First-principles data

According to optB88-vdW//rev-vdW-DF2, the bond scission of adsorbed MoI2 that gives MoI* and I* on molybdenum (110) (remark: this method puts whole depositions too far uphill; a bond is so stretched that an adsorbate may be little more than its pieces) has a ΔEr (each adsorbed species calculated separately) of -0.08 eV. At the rev-vdW-DF2 level, cleavage of fluorine from surface-bound AlClF, with AlCl and F both staying adsorbed, on Al3Ti(110) terminated by aluminum (remark: this method puts whole depositions too far uphill) shows a ΔEr (each adsorbed species calculated separately) of 0.49 eV. According to optB88-vdW//rev-vdW-DF2, the reaction Ti(N(CH3)2)4* → Ti(N(CH3)2)3* + N(CH3)2* on Si-terminated C49-TiSi2(021) (axes a < c < b) (remark: this method puts whole depositions too far uphill) has a ΔEr (each adsorbed species calculated separately) of -1.07 eV. At the r²SCAN+rVV10//rev-vdW-DF2 level, the surface reaction MoOCl4(a) → MoOCl3(a) + Cl(a) on the Si termination of hexagonal MoSi2(10-11) (remark: this method puts whole depositions too far uphill) shows a ΔEr (each adsorbed species calculated separately) of -0.67 eV. According to rev-vdW-DF2, the reaction Mo(N(CH3)2)4(NH)* → Mo(N(CH3)2)3(NH)* + N(CH3)2* on Mo/N-terminated β-Mo2N(001) (remark: this method puts whole depositions too far uphill) has a ΔEr (each adsorbed species calculated separately) of -0.98 eV. According to r²SCAN on r²SCAN+rVV10 geometries, the reaction Hf-N + NH3 → Hf-NH2 + H-N of one molecule with one Hf-N bond in Hf2Si2O5N2 glass (min. found across such bonds) (remark: the same calculation in r2SCAN+rVV10 missed its lab check on reaction energies; a learned potential made the glass; the search is unsure in glasses with a metal; the attacked bond doesn't fully break) has a ΔrE relative to the infinitely separated molecule and glass, negative if exoergic of -1.20 eV. At the rev-vdW-DF2 level, the reaction Co(iPr-dad)2* → Co(CH3CH(CH3)NCHCHNC(CH3)CH3)(iPr-dad)* + H* on Al/Co-terminated CoAl(110) (iPr-dad: 1,4-diisopropyl-1,4-diazabutadiene) (remark: this method puts whole depositions too far uphill; the program warned about an electronic state) shows a ΔEr (each adsorbed species calculated separately) of -2.17 eV. At the HSE06-D3(BJ)//r²SCAN+rVV10 level, the reaction GeH3* → GeH2* + H* (decomposition of an adsorbed fragment; the group's H moves to a surface Si atom that is two bonds from its site, and its Ge atom bonds to a surface Si atom that is bonded to its site) at the two atoms of one dimer (Si-GeH3 and Si-H) on otherwise clean Si(001) surface in its 2×1 reconstruction under +3.0% in-plane strain (surface supercell of 2.51 nm²) (remark: not checked against measurements; a bare dimer is flat rather than buckled in some state; on this stretched face a flat dimer may be lower) shows a reaction energy to the product, at the best site found of -0.84 eV.